Calculated properties

clean Si(001)-2×1, reaction NH3(g) → NH2* + H* (dissociative adsorption) at neighbouring atoms of two dimers in one row (bare Si and bare Si), 2.36 nm² cell / RPBE//r2SCAN+rVV10 (remark: r2SCAN+rVV10 missed its lab check on barriers; the path was followed in a higher electronic state) / activation barrier (from the adsorbed state): 1.05 eV / transition-state energy (relative to the separated reactants): -0.04 eV / reverse barrier: 1.37 eV
otherwise H-passivated Ge(001)-2×1 surface, reaction B2H6(g) → BH3* + BH3(g) (dissociative adsorption; one BH3 stays on the Ge atom) at the two atoms of one dimer (bare Ge and bare Si), lateral cell area of 2.56 nm² / HSE06-D3(BJ)//r2SCAN+rVV10 (remark: r2SCAN+rVV10 missed its lab check on barriers; the products lie above the transition state; the saddle covers only part of the step) / activation barrier (from the adsorbed state): 0.23 eV / transition-state energy (relative to the separated reactants): -0.13 eV / overall barrier (largest rise from any state to a later one, desorption included): 0.65 eV
(101)-oriented SiO₂ in the alpha-cristobalite phase with 4.9 surface Cl atoms per nm², etch step (*O)3SiCl + HF(g) + HF(g) → (*O)3SiF + HCl(g) + HF(g) (HF replacing Cl, with a second HF as the proton's relay), 1.63 nm² slab model / rev-vdW-DF2//r2SCAN+rVV10 (remark: r2SCAN+rVV10 missed its lab check on barriers) / activation barrier (from the adsorbed state): 1.05 eV / transition-state energy (relative to the separated reactants): 0.50 eV / reverse barrier (from the adsorbed products): 1.44 eV
(0001)-oriented β-Si₃N₄ covered by NH₂ and NH species at respective areal densities of 6.0 and 6.0 per nm², etch step (*N)SnF3 + HF(g) + H2O(g) → *NH + H2O(g) + SnF4(g) (HF breaking the last Sn-N back bond, with H2O as the proton's relay; once the site has reacted with 2 HF; Sn in place of the reacting Si atom; the site also has a dative bond to *NH; the site also has a dative bond to *NH2), 1.50 nm² slab model / HSE06-D3(BJ)//r2SCAN+rVV10 (remark: r2SCAN+rVV10 missed its lab check on barriers; a higher saddle may lie on the way; the saddle covers only part of the step) / activation barrier (from the adsorbed state): 1.45 eV / transition-state energy (relative to the separated reactants): 0.23 eV / reverse barrier (from the adsorbed products): 1.75 eV / overall barrier (largest rise from any state to a later one, desorption included): 2.99 eV